Simulation summary

one-shot HSE06 on r2SCAN+rVV10 orbitals and geometries run on free-standing (110) slab of polar orthorhombic (Pca21) HfO₂ with 8 cation layers, P ∥ c, 1 HF(ads) per face, 36 Å² cell (remark: not checked against measurements) finished: surface energy σ (mean of both faces, relative to the crystal and free HF at 0 K) = 0.5 J/m^2, formation energy relative to monoclinic P21/c bulk and gas-phase HF at 0 K = 202.9 meV per cation, E(parent bulk) − E(monoclinic P21/c bulk) = 71.9 meV per cation, average adsorption energy E_ads per HF molecule, referenced to the clean slab (negative if favourable) = -2.759 eV
r2SCAN+rVV10 run on free-standing ZrO₂ slab (parent phase: monoclinic P21/c, orientation: (-111), cation layers: 3), with 4 adsorbed H₂O per face in a 44 Å² surface unit cell (remark: this method missed its lab check) finished: surface energy σ (mean of both faces, relative to the crystal and free H2O at 0 K) = -0.4 J/m^2, average adsorption energy E_ads per H₂O molecule, referenced to the clean slab (negative if favourable) = -1.214 eV
r2SCAN on r2SCAN+rVV10 geometries run on free-standing (100) slab of polar orthorhombic (Pca21) Hf₀.₅Zr₀.₅O₂ with 2 cation layers, polar along c, Hf and Zr ordered in alternate layers, after adsorption of 2 H₂O on each face of the 26 Å² cell (remark: the same calculation in r2SCAN+rVV10 missed its lab check) finished: surface energy σ (mean of both faces, relative to the crystal and free H2O at 0 K) = -0.1 J/m^2